First-principles data

According to PBEsol, the (11$\bar{2}$0) face of ScGaO$_3$ (R3c, rhombohedral) (10.3 Å film) has a CBM depth below vacuum of 3.78 eV.
At the PBEsol level, the (001) face of beta-GaAlO$_3$ (22.2 Å film) shows a CBM depth below vacuum of 4.76 eV.
According to HSE06, the (001) face of GeSi$_2$N$_4$ (P2$_1$/m, monoclinic) (13.6 Å film) has a CBM depth below vacuum of 3.96 eV.
According to HSEsol, an atomically thin sheet of As$_4$Se$_3$S$_3$ (remark: doubtful) has a CBM depth below vacuum of 3.43 eV.
At the HSE06+D3(BJ) level, the (11$\bar{2}$0) face of Ga$_3$AlAs$_4$ (P3m1, trigonal) (6.0 Å film) shows a CBM depth below vacuum of 4.28 eV.
At the PBEsol level, the (001) face of scheelite-type strontium molybdate (9.1 Å film) shows a CBM depth below vacuum of 3.53 eV.
According to PBEsol, the (111) face of diamond-cubic germanium (Fd$\bar{3}$m, cubic) (10.0 Å film, hydrogen-capped) has a CBM depth below vacuum of 4.20 eV.
According to HSE06@PBE, the (010) face of InGaAlP$_3$ (Imm2, orthorhombic) (4.0 Å film) has a CBM depth below vacuum of 3.52 eV.
At the PBE+D3(BJ) level, an atomically thin sheet of beta-gallium(II) sulfide (2 layers) shows a CBM depth below vacuum of 3.87 eV.
According to PBE, an atomically thin sheet of Cd$_2$I$_2$BrCl has a CBM depth below vacuum of 4.05 eV.
According to LDA, an atomically thin sheet of WMoSTe$_3$ (Cm, monoclinic) (3 layers) (remark: doubtful) has a CBM depth below vacuum of 4.92 eV.
According to PBE, the (010) surface of Ga2Al2P3As (Cm) (3.9 Å film) has a CBM depth below vacuum of 3.72 eV.